CrMnAl4 [P4/mmm] by r2SCAN => reflectivity at 450 nm 54 %, reflectivity at 550 nm 48 %, reflectivity at 633 nm 47 %, reflectivity at 650 nm 47 %
Sc4FeBi [C2/c] by r2SCAN => ΔEf -0.31 eV/atom
BiMnSe2I [C2/m] by r2SCAN+rVV10 shifted to the HSE06 gap => calculated absorption onset energy minus bandgap 0.34 eV, direct absorption onset at α = 10 μm⁻¹ 2.68 eV, direct absorption coefficient at 589 nm 0.00 per μm, ideal solar cell efficiency η (thickness L = 0.5 μm, direct absorption) 12.6 %
Tc5Si3 [I4/mcm] by r2SCAN => bulk modulus K 282 GPa
GdNi2As2 [I4/mmm] by r2SCAN => largest spin magnetic moment in an atom-centered sphere 7.07 μ_B
La2SiTe [P6_3/mmc] by r2SCAN+rVV10 => density of states at the Fermi level with spin-orbit coupling 0.07 per eV per atom
SrZn2SnGe [I4mm] by r2SCAN => principal EFG component Vzz at the Sr site 1.92 ×10²¹ V/m², η of the EFG at Sr 0.00, magnitude of the Sr quadrupole coupling constant 14.1 MHz, frequency of the uppermost Sr NQR line 2.36 MHz, principal EFG component Vzz at the Zn site -2.22 ×10²¹ V/m², η of the EFG at Zn 0.05
MgNbRu2 [Fm-3m] by r2SCAN => DOS(EF) 0.68 per eV per atom
TlGdTe2 [R-3m] by r2SCAN+rVV10 shifted to the HSE06 gap => long-wavelength refractive index 3.04, high-frequency dielectric constant ε∞ 9.21, real refractive index (589 nm) 3.64, long-wavelength refractive-index anisotropy 0.049, optical anisotropy Δn (589 nm) 0.065, direct absorption onset at α = 1 μm⁻¹ 1.93 eV
Lu2Ni12P7 [P-6] by r2SCAN => imaginary part of the dielectric constant due to interband transitions at 0.5 eV 92, imaginary part of the dielectric constant due to interband transitions at 0.75 eV 47, imaginary part of the dielectric constant due to interband transitions at 1 eV 40, imaginary part of the dielectric constant due to interband transitions at 1.25 eV 28, imaginary part of the dielectric constant due to interband transitions at 1.5 eV 20, imaginary part of the dielectric constant due to interband transitions at 2 eV 14
TiV4Mo [F-43m] by r2SCAN => ΔEf 0.00 eV/atom
Fe7Ge [I4/mmm] by r2SCAN => reflectivity at 450 nm 54 %, reflectivity at 550 nm 58 %, reflectivity at 633 nm 60 %, reflectivity at 650 nm 60 %